Calculated properties

Compound  System  Theory  Remark  Result
O-site C with added H close to the a-HfO2/a-InGaZn4O7 interface  depth in a-InGaZn4O7 = 3.7 Å, relative to interface 1  HISS  one site in one model; a metastable level in HSE06; includes a wider rearrangement of the stack; the same calculation in HSE06 missed its lab check  (+4/+3) charge transition level above the VBM of amorphous InGaZn4O7 2.03 eV
Zn_Al near the a-Al2O3/a-InGaZn4O7 interface  layer: amorphous Al2O3, distance from interface 2: 1.9 Å, bonded atoms: 5 O  HISS  one site in one model; involves a charge at which the stack's own anions bond to each other; not converged with the cell's size; the same calculation in HSE06 missed its lab check  (+1/-1) charge transition level above the VBM of amorphous InGaZn4O7 1.48 eV